## monoclinic OsSbSe (space group P2₁/c), calculated at 600 K
DFT-r2SCAN results
lattice thermal conductivity: 10 W/(m K)
isotopically pure lattice thermal conductivity: 10 W/(m K)
lattice thermal conductivity in 100 nm grains: 6.4 W/(m K)
lattice thermal diffusivity: 5.1 mm²/s
isochoric heat capacity: 2.02 MJ/(m³ K)
heat capacity weighted anharmonic linewidth percent of frequency: 0.56

## hexagonal LiNbO₂ (space group P6₃/mmc)
DFT-r2SCAN results
band edge's slope at 300 K (valence edge at a fixed lattice): 0.06 meV/K
band edge's zero point shift (valence edge at a fixed lattice): 66 meV
band edge's shift at 300 K (valence edge at a fixed lattice): 73 meV